First-principles data

H2O on C2H5-precovered Ru(10-15) (5.9 C2H5/nm²), slab area 1.35 × 10⁻¹⁴ cm² per cell by rev-vdW-DF2 (remark: this method missed its lab check on clean surfaces; the layer has a lower arrangement that the search missed; the search may have missed a lower arrangement of the layer; it binds differently on the clean surface) → ΔE_ads relative to the clean surface (positive = weaker adsorption) 0.50 eV
CH2(ad) on an Ir(111) slab preloaded with 1.9 C5H4Et groups per nm², slab area 1.61 × 10⁻¹⁴ cm² per cell by RPBE//rev-vdW-DF2 (remark: the same calculation in rev-vdW-DF2 missed its lab check on clean surfaces; an adsorbed state may be short-lived; the clean surface's cell may differ in width) → ΔE_ads relative to the clean surface (positive = weaker adsorption) 0.03 eV
CH3CH2O(ad) on a Mo(110) slab preloaded with 2.3 C5H4Et groups per nm², slab area 1.75 × 10⁻¹⁴ cm² per cell by RPBE//rev-vdW-DF2 (remark: the same calculation in rev-vdW-DF2 missed its lab check on clean surfaces; the clean surface's cell may differ in width) → ΔE_ads relative to the clean surface (positive = weaker adsorption) 0.59 eV
CH3CH(CH3)OH adsorbed on Rh(111) precovered with 1.9 (MeCp) per nm², 1.57 nm² cell by RPBE//rev-vdW-DF2 (remark: the same calculation in rev-vdW-DF2 missed its lab check on clean surfaces; the clean surface's cell may differ in width; it binds differently on the clean surface) → ΔE_ads relative to the clean surface (positive = weaker adsorption) 0.21 eV